DFT results

ZnTe in F-43m / PBE / ΔEf: -0.49 eV per atom; vs experiment: formation enthalpy = -120 kJ/mol (zincblende (B3), 298 K)
fluorite strontium fluoride in Fm-3m, (110) surface plane, 6.0 Å thick / LDA / avg. NN distance rNN: 2.398 Å / slab thickness between the outermost nuclei: 3.944 Å / smallest interatomic separation: 2.367 Å